DFT results

compound; space group; system; theory; remark; result; observed
Cs5Tl3Ni8Cr12O48; R3; -; r²SCAN+U; -; "mass per unit volume 4.67 g/cm3; ΔE vs. competing phases -4 meV atom⁻¹"; -
Zr3Nb2Os3; P63/mcm; -; GGA-PBEsol; -; total magnetic moment per atom 0.0 μB per atom; -
CoS; F-43m; -; r²SCAN; -; calculated band gap Eg 0.8 eV; -
Sc3Se2S2(001); C2/m; -; r²SCAN; -; work function Φ 4.3 eV; -
AlRe3O12(310); Ia-3; -; r²SCAN; perhaps lowered by a distortion; γ_surf 0.5 J m-2; -
Y2AgSi3; P-6m2; -; r²SCAN; -; "shear modulus 40 GPa; tensile modulus 106 GPa"; -
BPH6; Pmn21; (210) surface; r²SCAN+rVV10; -; γ_surf 0.1 J m-2; -
MgZn2O3; Imm2; temperature: 300; r²SCAN; -; "r2SCAN BTE lattice thermal conductivity along c at 300 K 33.02 W m-1 K-1; increase in κL from natural abundance to isotopically pure at 300 K in r2SCAN 7.8 %"; -
LiMgTi2NbC2O3; R3m; -; r²SCAN; -; "mass per unit volume 4.84 g/cm3; ΔE vs. competing phases 53 meV atom⁻¹; atomization energy per atom 6.32 eV/atom; DOS(EF) 0.15 per eV per atom"; -
YWN3; Pnma; -; r²SCAN; -; incompressibility 141 GPa; -
FeTe; I-4m2; -; r²SCAN+rVV10; the magnetic order is undecided; "max. atomic moment 3.24 Bohr magnetons; net magnetization 0.00 T"; FeTe (P4/nmm): ordered moment 2 μB (for Fe, approximate, slightly off-stoichiometric)
Hf4NbN5; I4/m; -; linear response in PBEsol; -; total EPC strength 0.72; -